| Compound | Space group | System | Method | Remark | Surface energy [J m⁻²] |
|---|---|---|---|---|---|
| Zr2S3 | C2/m | (010)-oriented surface, 10.7 Å slab | PBEsol | - | 0.78 |
| NbRh8 | I4/mmm | (001) surface, 7.6 Å film | r²SCAN | - | 2.73 |
| Ni2SeTe2 | P-1 | (001)-oriented surface, 14.9 Å slab | HSEsol | doubtful: it includes the strain energy of another functional's geometry | 0.22 |
| WPtAu | P4/nmm | (110) surface, 9.8 Å film | optB88-vdW | doubtful: it includes the strain energy of another functional's geometry | 2.35 |
| ZnRh2Ba | R3m | (11-20)-oriented surface, 6.6 Å slab | r²SCAN+SOC | - | 1.19 |
| AuNb8 | I4/mmm | (110)-oriented surface, 13.7 Å slab | r²SCAN+SOC | doubtful: it includes the strain energy of another functional's geometry | 2.65 |
| AlIrTcTa | F-43m | (110)-oriented surface, 13.1 Å slab | PET-OMat-S (machine-learned potential) | - | 2.56 |
| Sc6Ru5Co | Immm | (001) surface, 13.4 Å film | vdW-DF-cx | doubtful: it includes the strain energy of another functional's geometry | 2.29 |
| TiAl8 | I4/mmm | (110) surface, 12.2 Å film | SevenNet-l3i5 (machine-learned potential) | - | 0.84 |
| NiZrSi | I4/mmm | (001)-oriented surface, 6.5 Å slab | optB86b-vdW | doubtful: it includes the strain energy of another functional's geometry | 2.22 |
| Bi4Y3Ca | P2/c | (110)-oriented surface, 11.2 Å slab | HSE06 | doubtful: it includes the strain energy of another functional's geometry | 0.72 |
| In4AuPdSr2 | Amm2 | (010)-oriented surface, 9.1 Å slab | HSE06 | doubtful: it includes the strain energy of another functional's geometry | 0.84 |